Calculated properties

At the transition-state theory on r2SCAN+rVV10 (no better than guessing on published processes) level, the initial uptake of dichlorobis(cyclopentadienyl)hafnium after the inhibitor aniline (100 Pa; a full layer wherever it stays) on bare W(110) as against amorphous SiO₂ with 4.1 × 10¹⁴ OH/cm² (partial pressure of the precursor: 10 Pa) (remark: this method missed its lab check on sticking probabilities; first steps on ideal surfaces, not a film's selectivity; one patch of a glass that a learned potential made; the limits are for a further step that takes 1 s or no time; the reference surface relaxed to a lower form; the slab has a lower form; this approach missed its lab check on selectivity; uptake on SiO2 may be too low; uptake on W(110) may be too high) shows a lower limit of log10 of the uptake-rate ratio W(110)/SiO₂ at 150 °C of 0.0 and a log10(uptake rate on W(110) / uptake rate on SiO₂) at 150 °C, upper limit of 2.0.